Simulation summary

Crystal & Symmetry & System & Method & Remark & Result \\
\hline
cubic GaAs & - & Mg_Ga-Si_Ga complex, charge 0, Cs symmetry, local vibrational mode: the 2nd highest of 6 & RPBE at r2SCAN's lattice & - & harmonic wavenumber (64-site cell, one k-point) 382 cm-1 \\
4H-SiC & P6_3mc & Ga_Si-P_C complex, 4H polytype, charge 0, Cs symmetry, local vibrational mode: the only one, in a phonon gap & r²SCAN & its lab check passed, but had no case like this & harmonic wavenumber 644 cm-1 \\
hydroxylated α-cristobalite SiO2(101) (single silanols, 4.9 OH/nm²) & - & loss peak (mostly the O-H stretch of weakly hydrogen-bonded OH bonded to Si) in the infrared difference spectrum (after less before, reacting groups only, field normal to the surface, 20 cm-1 line width) of the step O-HfCl3* + NH3 → O-HfCl2(NH2)* + HCl (earlier: HfCl4 binds at O-H and loses Cl as HCl), cell covering 1.6 square nanometres & r2SCAN+rVV10 & such values missed their lab check in r2SCAN+rVV10; the product may have lower forms & harmonic wavenumber 3783 cm-1 \\
wurtzite GaN & - & B_Ga-B_Ga complex, charge +1, C1 symmetry, local vibrational mode: the 10th highest of 13 found about its light atoms, in a phonon gap & r²SCAN & its lab check passed, but had no case like this; further local modes may be missing & harmonic wavenumber 421 cm-1; harmonic wavenumber (¹⁰B in place of ¹¹B at both of the defect's B) 425 cm-1 \\
(0001) face of beta-Si3N4 carrying 6.0 NH2 sites and 6.0 NH sites per nm² & - & band of the bend of CH bonded to two C and Ru (the 5th highest in wavenumber of 7 such; one mode per cell) at the reacting site after the step Ru(chd)(CO)3 → Ru(chd)(CO)2* + CO (chd = 1,3-cyclohexadiene), cell covering 1.5 square nanometres & GGA-PBEsol & such values missed their lab check in r2SCAN+rVV10; the product may have lower forms & harmonic wavenumber 971 cm-1 \\
AlN(10-10) (bare) & - & gain peak (mostly the antisymmetric C-H stretch of CH3 bonded to N; the 3rd highest in wavenumber of 4 such) in the infrared difference spectrum (after less before, reacting groups only, field normal to the surface, 20 cm-1 line width) of the step Hf(NMe2)4 → Hf(NMe2)3* + NMe2*, cell covering 0.9 square nanometres & r2SCAN+rVV10 & the product may have lower forms & harmonic wavenumber 2979 cm-1 \\
a-InGaZnO4 surface at a coverage of 6.9 OH/nm² & - & gain peak (mostly the symmetric C-H stretch of CH3 bonded to Si) in the infrared difference spectrum (after less before, reacting groups only, field normal to the surface, 20 cm-1 line width) of the step O-H* + SiMe3(NMe2) → O-SiMe3* + HNMe2, cell covering 1.2 square nanometres & r2SCAN+rVV10 & such values missed their lab check in r2SCAN+rVV10; one small patch, and a learned potential made the glass; the product may have lower forms & harmonic wavenumber 3009 cm-1 \\
zinc-blende GaP & - & Mg_Ga-Si_Ga complex, charge 0, Cs symmetry, local vibrational mode: the highest of 4 found about its light atoms, mainly a stretch of P-Si & RPBE at r2SCAN's lattice & - & harmonic wavenumber (64-site cell, one k-point) 479 cm-1 \\
2H-MoS2 & P6_3/mmc & Cl_S-N_S complex, 2H polytype, at the measured lattice, charge 0, C3v symmetry, local vibrational mode: the 3rd highest of 3, mostly of atoms other than the defect's N, in a phonon gap & HSE & its lab check passed, but had no case like this & harmonic wavenumber 263 cm-1 \\
hexagonal La2O3 & P-3m1 & N_O-Si_La complex, charge +2, at a 4-fold site of O, C1 symmetry, local vibrational mode: the highest of 5, shared by the defect's N and Si & RPBE at r2SCAN's lattice & its lab check passed, but had no case like this & harmonic wavenumber 832 cm-1 \\
HfO2 & Pca2_1 & Sc_Hf-H_i complex, charge -2, C1 symmetry, local vibrational mode: the 3rd highest of 3 & r²SCAN & - & harmonic wavenumber 1108 cm-1; harmonic wavenumber (D in place of the defect's H) 840 cm-1 \\
otherwise H-covered Si(110) & - & band of the antisymmetric deformation of GeH3 bonded to Ge (mixed with the antisymmetric deformation of GeH3 bonded to Si; 2 modes per cell) at the reacting site after the step Ge2H6(g) → GeH3* + GeH3* (at two bonded surface atoms (bare Si and bare Ge)), 1.3 nm² cell & GGA-PBEsol & the product may have lower forms & harmonic wavenumber (intensity-weighted mean) 829 cm-1 \\
Ru(0001)-(2×2)-O (hcp hollow, 1/4 ML) & - & band of the antisymmetric Pt-C stretch of CH3 bonded to Pt (mixed with the skeletal bend at CH bonded to two C and Pt; 3 modes per cell) at the reacting site after the step Pt(MeCp)Me3 → C9H15Pt* + H* (Pt(MeCp)Me3 dissociates at a C-H bond of the ring's methyl), cell covering 1.0 square nanometres & r2SCAN+rVV10 & such values missed their lab check in r2SCAN+rVV10; the product may have lower forms & harmonic wavenumber (intensity-weighted mean) 565 cm-1; harmonic wavenumber with D in place of H 477 cm-1 \\
m-ZrO2 & - & Hf_Zr-Si_Zr complex, charge 0, C1 symmetry, local vibrational mode: the 2nd highest of 3 & RPBE at r2SCAN's lattice & its lab check passed, but had no case like this; the structure may be metastable in r2SCAN; may lie within the host's longitudinal optical band & harmonic wavenumber 823 cm-1 \\
hydroxylated (0001) surface of wurtzite ZnO with 5.6 bridging OH groups per nm² & - & band of the bend of OH bonded to Hf and Zn (the lower in wavenumber of 2 such; one mode per cell) at the reacting site after the step O-H* + HfCl4 → O-HfCl3* + HCl, cell covering 1.1 square nanometres & rev-vdW-DF2 & such values missed their lab check in r2SCAN+rVV10; the slab has an unscreened polarization field; the product may have lower forms & harmonic wavenumber 1161 cm-1 \\
clean Ir(111) & - & band of the C-H stretch of CH bonded to two C and Pt (2 modes per cell) at the reacting site after the step Pt(MeCp)Me3 → C9H15Pt* + H* (Pt(MeCp)Me3 dissociates at a C-H bond of the ring's methyl), cell covering 1.0 square nanometres & r2SCAN+rVV10 & such values missed their lab check in r2SCAN+rVV10; the product may have lower forms & harmonic wavenumber (intensity-weighted mean) 3210 cm-1; anharmonic wavenumber (Morse estimate) 3083 cm-1; harmonic wavenumber with D in place of H 2379 cm-1 \\